Q: What does HSE06@PBE give for HfSi3O8 (P3m1)?
A: The computed E_g (direct) is 6.181 eV.

Q: What does HSE06@PBE give for SrBa2F6 (strontium barium fluoride) (P-3m1)?
A: The computed E_g (direct) is 8.947 eV.

Task: estimate the PBE+D3(BJ) result for Ga2AlSb3 (gallium aluminum antimonide) (I-4m2) ((001) in-plane biaxial strain of -1%).
Answer: computed E_g (direct) 0.463 eV

Task: estimate the GGA-PBEsol result for Ge2ZrTiO6 (P4/mmm).
Answer: computed E_g (direct) 1.435 eV

Q: What does HSE06@PBE give for B4P3N (P-43m)?
A: The computed E_g (direct) is 1.401 eV.

Q: What does vdW-DF-cx give for ilmenite-type LiNbO3?
A: The computed E_g (direct) is 3.850 eV.
When LiNbO3 (R3c) is measured, the smallest direct gap is 4.0 eV (single crystal, 298 K, direct transition).

Task: estimate the HSE06+D3(BJ) result for InAlN2 (indium aluminum nitride) (P3m1).
Answer: computed E_g (direct) 1.723 eV
In experiments on Al0.5In0.5N (alloy, wurtzite, P63mc), the optical gap is 2.56 eV (film, sputtered on sapphire, degenerate n-type 10^20-10^21 cm-3, Burstein-Moss shifted).

Q: What does LDA give for HfZrO4 (hafnium zirconium oxide) (P-4m2) (under +4.5% shear between [001] and [110])?
A: The computed E_g (direct) is 4.283 eV.